First-principles data

* trigonal LiBiCl$_{6}$ (P312, #149): HSE06 hybrid DFT electron effective mass 0.61 electron masses
* Lu3SnC (Pm-3m), on the lattice of Sc3SnC: PBEsol+SOC density of states within about 0.2 eV of the Fermi level 0.343 states/eV per atom
* BeHgS2 (R3m): GGA-PBEsol (remark: doubtful) mean electronic relative permittivity 7.815, long-wavelength refractive index (mean over directions) 2.796
* monoclinic Sr$_{2}$ZnN$_{2}$ (C2/m, #12): r2SCAN+D3(BJ) formation energy -0.7 eV per atom
* tetragonal MgRhCu$_{2}$ (I$\bar{4}$m2, #119): GGA-PBEsol elastic constant C13 129.1 GPa, elastic constant C33 165.7 GPa, elastic constant C44 82.41 GPa, Drude plasma energy (mean over directions) 5.261 eV, Drude plasma energy (in the basal plane) 5.074 eV, Drude plasma energy (along c) 5.617 eV
* tetragonal MgCuN (P4$_{2}$/mmc, #131): MACE-MPA-0 (machine-learned potential) lowest optical phonon at the zone centre (negative if imaginary) 60.26 cm⁻¹
* tetragonal SnGe$_{7}$C$_{2}$ (I$\bar{4}$m2, #119), under biaxial strain of +2% in the (100) plane: GFN1-xTB (tight binding) volume 20 Å³ per atom
* trigonal TiCuB (P$\bar{3}$m1, #164): DFT-LDA (remark: doubtful: it includes the strain energy of another functional's geometry) formation energy -0.5 eV per atom